Computed values

## Ru7Nb4Ta3 in P4mm, tetragonal
DFT (PBE) results
E_f: -0.3 eV per atom